{"formula": "2H-CuInO2", "sg": "P63/mmc", "xc": "PBE", "lattice constant a [Å]": 3.360, "lattice constant c [Å]": 11.68, "density [g/cm³]": 6.117, "mean distance to the nearest neighbour [Å]": 1.942, "mean distance from In to its 6 nearest neighbours [Å]": 2.215}
{"formula": "Sn2GeSiO8", "sg": "I-4", "xc": "PBEsol", "lattice constant a [Å]": 4.757, "lattice constant c [Å]": 10.70, "density [g/cm³]": 6.395, "mean distance to the nearest neighbour [Å]": 1.787, "mean distance from Sn to its 4 nearest neighbours [Å]": 2.095}
{"formula": "InAlAsSb", "sg": "Pmm2", "xc": "PBEsol", "lattice constant a [Å]": 4.294, "lattice constant b [Å]": 4.332, "lattice constant c [Å]": 6.092, "density [g/cm³]": 4.961, "mean distance to the nearest neighbour [Å]": 2.580, "mean distance from Sb to its 4 nearest neighbours [Å]": 2.705}
{"formula": "Nb2AsP", "sg": "Cm", "xc": "PBE", "lattice constant a [Å]": 12.06, "lattice constant b [Å]": 3.400, "lattice constant c [Å]": 6.842, "density [g/cm³]": 7.196, "mean distance to the nearest neighbour [Å]": 2.561, "β of the conventional cell [°]": 106.3}
{"formula": "GeSe", "case": "sheet, two layers, turned 180°, Ge over a hollow", "xc": "rev-vdW-DF2", "lattice constant a [Å]": 3.658, "mean distance to the nearest neighbour [Å]": 2.554, "height between the outermost atoms [Å]": 5.967, "spacing of the two layers' centres [Å]": 4.532}
{"formula": "VSnSe₄", "sg": "P2/m", "xc": "PBE+D3(BJ)", "lattice constant a [Å]": 5.680, "lattice constant b [Å]": 3.557, "lattice constant c [Å]": 6.651, "density [g/cm³]": 6.003, "mean distance to the nearest neighbour [Å]": 2.537, "β of the conventional cell [°]": 91.80}
{"formula": "HfZrVN₃", "sg": "P3m1", "xc": "PBE", "remark": "doubtful", "lattice constant a [Å]": 3.163, "lattice constant c [Å]": 7.553, "density [g/cm³]": 9.200, "mean distance to the nearest neighbour [Å]": 2.190, "mean distance from V to its 6 nearest neighbours [Å]": 2.154}
{"formula": "GaBP₂", "sg": "P3m1", "xc": "PBEsol", "lattice constant a [Å]": 3.488, "lattice constant c [Å]": 5.907, "density [g/cm³]": 3.801, "mean distance to the nearest neighbour [Å]": 2.074, "mean distance from Ga to its 4 nearest neighbours [Å]": 2.268}
{"formula": "WSTe", "case": "sheet", "xc": "PBE+D3(BJ)", "lattice constant a [Å]": 3.324, "mean distance to the nearest neighbour [Å]": 2.524, "height between the outermost atoms [Å]": 3.407}
{"formula": "Sc₂SeTe₂", "case": "two-dimensional crystal, two layers, parallel, Te over Te", "xc": "PBE+D3(BJ)", "lattice constant a [Å]": 4.004, "mean distance to the nearest neighbour [Å]": 2.775, "height between the outermost atoms [Å]": 16.44, "spacing of the two layers' centres [Å]": 9.739}
{"formula": "wurtzite HgSe", "xc": "r²SCAN", "lattice constant a [Å]": 4.378, "lattice constant c [Å]": 7.163, "density [g/cm³]": 7.808, "mean distance to the nearest neighbour [Å]": 2.680, "mean distance from Se to its 4 nearest neighbours [Å]": 2.683, "experiment": "HgSe (F-43m): density = 8.25 g/cm³ (300 K)"}
{"formula": "Cu₂In₅Sn", "sg": "P4mm", "xc": "r²SCAN", "lattice constant a [Å]": 3.156, "lattice constant c [Å]": 17.66, "density [g/cm³]": 7.739, "mean distance to the nearest neighbour [Å]": 2.908, "mean distance from Cu to its 12 nearest neighbours [Å]": 2.936}
{"formula": "InGaSSe", "case": "sheet, two layers, turned 180°, S over Se", "xc": "PBE+D3(BJ)", "lattice constant a [Å]": 3.814, "mean distance to the nearest neighbour [Å]": 2.507, "height between the outermost atoms [Å]": 13.73, "spacing of the two layers' centres [Å]": 8.703}
{"formula": "hcp Sc", "sg": "P63/mmc", "xc": "PBE", "lattice constant a [Å]": 3.321, "lattice constant c [Å]": 5.162, "density [g/cm³]": 3.029, "mean distance to the nearest neighbour [Å]": 3.215, "mean distance from Sc to its 12 nearest neighbours [Å]": 3.268, "experiment": "a = 3.309, c = 5.268 Å (α, 298 K), density = 2.99 g/cm³ (hexagonal, 298 K)"}
{"formula": "MoSeTe", "case": "two-dimensional crystal, two layers, parallel, Se over a hollow", "xc": "PBE+D3(BJ)", "lattice constant a [Å]": 3.393, "mean distance to the nearest neighbour [Å]": 2.599, "height between the outermost atoms [Å]": 10.13, "spacing of the two layers' centres [Å]": 6.637}
{"formula": "CsSnClI₂", "sg": "P4/mmm", "xc": "r²SCAN", "lattice constant a [Å]": 6.291, "lattice constant c [Å]": 5.514, "density [g/cm³]": 4.116, "mean distance to the nearest neighbour [Å]": 3.197, "mean distance from I to its 2 nearest neighbours [Å]": 3.145}